DFT-PBEsol gives KLiZnTe<sub>2</sub> in C2/m, No. 12 a bulk elastic modulus of 22 GPa.
DFT-r2SCAN gives GdNi<sub>4</sub>Ge in Cmmm, No. 65 a bulk elastic modulus of 159 GPa.